Calculated properties

* monoclinic hafnium(IV) oxide (space group P21/c), pair made of substitutional In on the Hf site and substitutional Nb on the Hf site, charge +1, spin 1/2, about C1 symmetry, nucleus: O with 3 Hf at 2.04 to 2.19 Å, 2.71 Å from the atom with the most spin: hybrid DFT (HSE06) (remark: the sign means little, as η is near 1) nuclear quadrupole coupling constant of ¹⁷O -1.51 MHz, asymmetry of the EFG tensor 0.96
* hafnium zirconate (space group Pc), substitutional Y on the Hf site, polar orthorhombic phase, Hf and Zr in alternate (001) planes, charge +1, spin 1, about C1 symmetry, nucleus: O with 2 Zr at 2.11 to 2.16 Å, 1 O at 2.29 Å and 1 Y at 2.35 Å, 4.38 Å from the atom with the most spin: r2SCAN on HSE06 geometries (remark: a lower, rearranged state exists; the defect's images may have set the spin's place) nuclear quadrupole coupling constant of ¹⁷O -7.83 MHz, spin-up minus spin-down electron count in the atom's Voronoi cell 0.490 electrons
* α-aluminum(III) oxide (space group R-3c), pair made of substitutional Hf on the Al site and the O self-interstitial, charge +2, spin 1/2, about C1 symmetry, nucleus: O with 1 O at 1.35 Å, 1 Al at 1.78 Å and 1 Hf at 2.45 Å, part of the defect and with the most spin: PBEsol on HSE06 geometries (remark: the sign means little, as η is near 1) nuclear quadrupole coupling constant of ¹⁷O -14.5 MHz
* monoclinic zirconium(IV) oxide (space group P21/c), pair made of substitutional N on the O site and substitutional N on the O site, charge -1, spin 1/2, on the O site with 4 Zr at a mean 2.21 Å and the O site with 4 Zr at a mean 2.21 Å, about Ci symmetry, nucleus: O with 4 Zr at 2.15 to 2.26 Å, 2.73 Å from the atom with the most spin, mean of 2 alike: r2SCAN on HSE06 geometries (remark: this charge is never the stable one) nuclear quadrupole coupling constant of ¹⁷O -0.73 MHz, spin-up minus spin-down electron count in the atom's Voronoi cell 0.006 electrons